DFT results

DFT (r2SCAN) run on monoclinic AgCr5S8 (P21/m), (001) surface plane, Ag-terminated, with 2 S beneath finished: calculated surface bandgap Eg = 0.70 eV
r2SCAN with HSE06 band edges run on Y3ONS2 (C2/m), C on N's site, in the growth that favours it most finished: defect formation energy E^f for a mid-gap Fermi level = 2.27 eV
DFT (r2SCAN) run on C15 Laves phase BaPd2, (111) surface plane, terminated by a half-occupied layer of Pd, with Ba beneath finished: outward relaxation of surface Pd atoms relative to the slab center = -0.21 Å
DFT (r2SCAN) run on tetragonal MgP2Sn (I-42d), (110) surface plane, MgP2Sn-terminated, with MgP2Sn beneath finished: calculated surface bandgap Eg = 1.32 eV
DD-RSH-CAM run on monoclinic BrHORb2 (P21/m), point defect S_Br finished: ε(+1/0) − Ev = 2.30 eV, Ec − ε(+1/0) = 5.35 eV, ε(0/-1) − Ev = 4.47 eV, Ec − ε(0/-1) = 3.18 eV
r2SCAN with HSE06 band edges run on spinel magnesium orthogermanate, point defect N_O finished: unpaired-spin count for q = +1 = 2, unpaired-spin count for q = 0 = 1, unpaired-spin count for q = -1 = 0.00
r2SCAN+U+rVV10 run on triclinic MnSeO4·5H2O (P-1), (011) surface plane, terminated by O (out of OH), with a half-occupied layer of H, H (out of OH) and H beneath finished: outward relaxation of surface O atoms relative to the slab center = -0.14 Å
r2SCAN with HSE06 band edges run on Sc2S3 (C2/m), F on S's site, site 4i at 0.26 0 0.76, in the growth that favours it most finished: ΔEf(q = +1) with the Fermi energy at the VBM = -0.91 eV, ΔEf(q = 0) with the Fermi energy at the VBM = 0.99 eV
DFT (r2SCAN) run on monoclinic F4In2Mg (C2/c), (100) surface plane, In-terminated, with F beneath, from the bulk band edges finished: EA = 2.46 eV
hybrid DFT (HSE06) run on orthorhombic Ba3F10Hf (Cmcm), point defect Ba_i (remark: further charges may be stable) finished: ε(+2/+1) − Ev = 6.68 eV, Ec − ε(+2/+1) = 2.27 eV, ε(+1/0) − Ev = 7.52 eV, Ec − ε(+1/0) = 1.43 eV
DD-RSH-CAM run on luzonite AlAs4Ga3 (P-43m), point defect As_Al finished: emission linewidth at room temperature for hole capture by the 0 charge state = 0.21 eV
DFT (r2SCAN) run on orthorhombic SrZnO2 (strontium zinc oxide) (Pnma), (101) surface plane, Zn-terminated, with Sr and O beneath, from the bulk band edges finished: ionization potential (IP) = 4.43 eV
DFT (r2SCAN) run on ThCo (Cmcm), (110) surface, ending in Th over Co finished: direction-averaged surface stress (tensile positive) = 1.5 N/m
r2SCAN+rVV10 run on tetragonal AlGaSe4Sr (P4/nbm), point defect v_Sr⁰, Sr-rich finished: ΔM_tot = 0.0 Bohr magnetons
r2SCAN+rVV10 run on 2H-tantalum disulfide, dilute point defect Zr_Ta (remark: with a chemical potential of -3.16 eV for the replaced atom) finished: solution enthalpy referenced to the pure solute element = -3.91 eV
DFT (r2SCAN) run on alpha-lanthanum scandium borate, (11-1) surface plane, O-terminated, with 2 O beneath, from the bulk band edges finished: ionization potential (IP) = 6.87 eV
r2SCAN on a learned potential's paths run on cubic AlAs8Ga7 (F-43m), Al vacancy hopping, ion charge: 3, path: the easiest finished: migration barrier via the ion's own sites only = 5.02 eV
r2SCAN with HSE06 band edges run on filled skutterudite CeFe4P12, point defect Ge_P, in the growth that favours it most finished: ΔEf(q = 0) with the Fermi energy at the VBM = 1.45 eV, ΔEf(q = -1) with the Fermi energy at the VBM = 1.46 eV
r2SCAN with HSE06 band edges run on triclinic O9P2Ti2 (P-1), point defect Ta_Ti, site 2i at 0.28 0.77 0.15, in the growth that favours it most (remark: further charges may be stable) finished: defect formation energy E^f for a mid-gap Fermi level = -0.81 eV
r2SCAN with HSE06 band edges run on triclinic Ag2W2O7 (silver ditungstate) (P-1), point defect H_i, in equilibrium with the phases into which the crystal would decompose finished: defect formation energy E^f for a mid-gap Fermi level = 0.78 eV
r2SCAN with HSE06 band edges run on monoclinic La2O6PdZn (P21/c), point defect Zn_La finished: ε(0/-1) − Ev = 0.45 eV, Ec − ε(0/-1) = 2.49 eV
r2SCAN with HSE06 band edges run on trigonal Dy2O3 (dysprosium oxide) (P-3m1), point defect Pm_Dy, in the growth that favours it most (remark: further charges may be stable) finished: ΔEf(q = 0) with the Fermi energy at the VBM = 0.21 eV
hybrid DFT (HSE06) run on 4H-silicon carbide (P63mc), O_i-O_i complex (remark: O_i–O_i(+2) can rearrange into a lower defect) finished: Eb (> 0 is attractive) for EF at the VBM = 1.46 eV
DFT (r2SCAN) run on LaY2TaO7 (Cmcm), (011) surface, ending in O over 2 O finished: surface energy γ = 0.95 J/m²
r2SCAN+rVV10 with HSE06 band edges run on tetragonal Ba3S5Ti (I4/mcm), point defect Ti_i, in the growth that favours it most (remark: further charges may be stable) finished: ΔEf(q = +4) with the Fermi energy at the VBM = -0.46 eV, ΔEf(q = +3) with the Fermi energy at the VBM = -0.68 eV, ΔEf(q = +2) with the Fermi energy at the VBM = 0.09 eV, ΔEf(q = +1) with the Fermi energy at the VBM = 1.46 eV
r2SCAN+rVV10 with HSE06 band edges run on CuAu-I ordered As2GaIn, point defect Ga_i, in the growth that favours it most (remark: further charges may be stable) finished: defect formation energy E^f for a mid-gap Fermi level = 2.06 eV
r2SCAN+rVV10 with HSE06 band edges run on tetragonal Cd5S4Te (I-4m2), point defect F_Te, in the growth that favours it most (remark: further charges may be stable) finished: ΔEf(q = +1) with the Fermi energy at the VBM = -0.12 eV, ΔEf(q = -1) with the Fermi energy at the VBM = 1.89 eV
r2SCAN+rVV10 run on Ba2Bi2O2S3 (C2/m), (001) surface, ending in half a plane of S over Bi finished: outward relaxation of surface S atoms relative to the slab center = 0.00 Å
DFT (r2SCAN) run on YS0.767N0.233 (Fm-3m), random mixed crystal finished: E_f = -2.14 eV per atom
DFT (r2SCAN) run on TiTa3C4 (Pm-3m) finished: closest Ta–C contact distance = 2.22 Å, closest Ti–C contact distance = 2.22 Å
hybrid DFT (HSE06) run on rutile germanium dioxide, Pd hopping between interstitial positions, 2+ charge state finished: migration barrier along [0 0 1] = 0.89 eV
r2SCAN+rVV10 with HSE06 band edges run on triclinic BaSb2F12 (barium hexafluoroantimonate) (P-1), point defect v_F, site 2i at 0.46 0.78 0.09 (remark: further charges may be stable) finished: zero-phonon line (ZPL) for hole capture at q = 0 = 4.91 eV, relaxation energy for hole capture in charge state 0 = 2.33 eV, average phonon energy for hole capture in charge state 0 = 41 meV, lower bound on the HR factor for hole capture at charge 0 = 56.7, classical hole capture barrier (q = 0) = 0.72 eV, PL band maximum ħω_max for radiative capture of a VBM hole in charge state 0 = 2.58 eV